Simulation summary

At the DFT-r2SCAN level, Y2MgNi2 (P4/mbm) shows a width of the hyperbolic range of photon energy of 0.00 eV, a chroma C* of 3, a lightness L* of 81, a redness a* of 3, a yellowness b* of 0.00 and a least plasma energy over polarisations of 3.50 eV.

According to r²SCAN+rVV10, BaCu (P63/mmc) has a width of the hyperbolic range of photon energy of 0.00 eV, a chroma C* of 16, a lightness L* of 80, a redness a* of 4, a yellowness b* of 16 and a least plasma energy over polarisations of 2.70 eV.

According to r²SCAN+rVV10, Y3C2 (P-3m1) has a width of the hyperbolic range of photon energy of 0.05 eV, a chroma C* of 4, a lightness L* of 69, a redness a* of 0.00, a yellowness b* of 4 and a least plasma energy over polarisations of 0.86 eV.

At the DFT-r2SCAN level, MgPtSi (Pnma) shows a width of the hyperbolic range of photon energy of 0.00 eV, a chroma C* of 18, a lightness L* of 86, a redness a* of -2, a yellowness b* of 18 and a least plasma energy over polarisations of 4.55 eV.

At the DFT-r2SCAN level, Lu6NiCu5Si6 (P-62m) shows a width of the hyperbolic range of photon energy of 0.00 eV, a chroma C* of 20, a lightness L* of 79, a redness a* of 1, a yellowness b* of 20 and a least plasma energy over polarisations of 2.22 eV.

At the DFT-r2SCAN level, MgHgCd (I4mm) shows a width of the hyperbolic range of photon energy of 0.00 eV, a chroma C* of 1, a lightness L* of 93, a redness a* of -1, a yellowness b* of 0.00 and a least plasma energy over polarisations of 5.40 eV.

According to DFT-r2SCAN, Mg6PdPt (P4/mmm) has a width of the hyperbolic range of photon energy of 0.00 eV, a chroma C* of 11, a lightness L* of 79, a redness a* of -9, a yellowness b* of -7 and a least plasma energy over polarisations of 7.03 eV.

According to DFT-r2SCAN, AgTeS (P213) has a width of the hyperbolic range of photon energy of 0.00 eV, a chroma C* of 10, a lightness L* of 61, a redness a* of -10, a yellowness b* of 0.00 and a least plasma energy over polarisations of 3.50 eV.

At the r²SCAN+rVV10 level, Pt2Bi3 (P63/mmc) shows a width of the hyperbolic range of photon energy of 0.00 eV, a chroma C* of 8, a lightness L* of 82, a redness a* of 4, a yellowness b* of 7 and a least plasma energy over polarisations of 5.56 eV.

According to DFT-r2SCAN, NbPtSn (F-43m) has a width of the hyperbolic range of photon energy of 0.00 eV, a chroma C* of 8, a lightness L* of 76, a redness a* of -1, a yellowness b* of -8 and a least plasma energy over polarisations of 2.45 eV.

According to r²SCAN+rVV10, Ga2TaN2 (P63/mmc) has a width of the hyperbolic range of photon energy of 0.00 eV, a chroma C* of 15, a lightness L* of 83, a redness a* of -2, a yellowness b* of 15 and a least plasma energy over polarisations of 2.51 eV.

At the DFT-r2SCAN level, Mg3Ag12Cd3Al2 (R-3m) shows a width of the hyperbolic range of photon energy of 0.00 eV, a chroma C* of 10, a lightness L* of 79, a redness a* of 9, a yellowness b* of -5 and a least plasma energy over polarisations of 6.51 eV.